Calculated properties

With DFT-r2SCAN, we obtain for Te on Si's site next to interstitial F in diamond cubic Si (space group Fd-3m) (charge +1, C3v symmetry, local vibrational mode: the only one, mainly a stretch of Si-F) an isotope shift of the harmonic wavenumber (³⁰Si in place of ²⁸Si at a Si 1.70 Å from the defect's F) of -7.0 cm-1.
With DFT-r2SCAN, we obtain for the $\mathrm{C_{i}}$-$\mathrm{N_{i}}$ associate in 4H-carborundum (4H polytype, charge +1, Cs symmetry, local vibrational mode: the 2nd highest of 5) an isotope shift of the harmonic wavenumber (¹³C in place of ¹²C at the defect's C) of -24.5 cm-1 and an isotope shift of the harmonic wavenumber (¹³C in place of ¹²C at a C 1.34 Å from the defect's C) of -20.0 cm-1.
With DFT-r2SCAN, we obtain for the $\mathrm{Al_{Ga}}$-$\mathrm{H_{i}}$ associate in monoclinic gallia (charge +1, at a 6-fold site of Ga, Cs symmetry, local vibrational mode: the highest of 2, mainly a stretch of O-H) an isotope shift of the harmonic wavenumber (D in place of the defect's H) of -984.8 cm-1, a harmonic H/D wavenumber ratio (D in place of the defect's H) of 1.375 and an isotope shift of the harmonic wavenumber (¹⁸O in place of ¹⁶O at an O 0.97 Å from the defect's H) of -11.2 cm-1.
With DFT-r2SCAN, we obtain for N on Ga's site in wurtzite GaN (space group P63mc) (charge +2, Cs symmetry, local vibrational mode: the highest of 7, mainly a stretch of N-N) an isotope shift of the harmonic wavenumber (¹⁵N in place of ¹⁴N at the defect's N) of -23.4 cm-1 and an isotope shift of the harmonic wavenumber (¹⁵N in place of ¹⁴N at an N 1.30 Å from the defect's N) of -13.0 cm-1.
Calculations on a vacancy of Si next to interstitial H in alpha-quartz SiO2 (space group P3221) (charge +1, C1 symmetry, local vibrational mode: the 2nd highest of 3 found about its light atoms, mainly a stretch of O-O) with DFT-r2SCAN (remark: its lab check passed, but had no case like this; further local modes may be missing; may depend on the cell's size and k-points) yield an isotope shift of the harmonic wavenumber (¹⁸O in place of ¹⁶O at the defect's O) of -46.2 cm-1 and an isotope shift of the harmonic wavenumber (¹⁸O in place of ¹⁶O at an O 1.21 Å from the defect's O) of -46.0 cm-1.
With DFT-r2SCAN, we obtain for interstitial H in HfO2 (space group Pca21) (charge +1, C1 symmetry, local vibrational mode: the 3rd highest of 3, a bend or wag of H across its bond to O) (remark: may lie within the host's longitudinal optical band) an isotope shift of the harmonic wavenumber (¹⁸O in place of ¹⁶O at an O 0.97 Å from the defect's H) of -2.2 cm-1.
Calculations on the $\mathrm{C_{Si}}$-$\mathrm{Mg_{Si}}$ associate in β-trisilicon tetranitride (charge -1, C1 symmetry, local vibrational mode: the highest of 3 found about its light atoms, mainly a stretch of N-C) with DFT-r2SCAN (remark: further local modes may be missing) yield an isotope shift of the harmonic wavenumber (¹³C in place of ¹²C at the defect's C) of -32.5 cm-1 and an isotope shift of the harmonic wavenumber (¹⁵N in place of ¹⁴N at an N 1.32 Å from the defect's C) of -16.9 cm-1.
Calculations on interstitial H next to interstitial H in α-Al2O3 (space group R-3c) (charge 0, Ci symmetry, local vibrational mode: the 3rd highest of 5, a hindered rotation of H2, far from harmonic) with DFT-r2SCAN yield an isotope shift of the harmonic wavenumber (D in place of H at both of the defect's H) of -355.2 cm-1 and a harmonic H/D wavenumber ratio (D in place of H at both of the defect's H) of 1.396.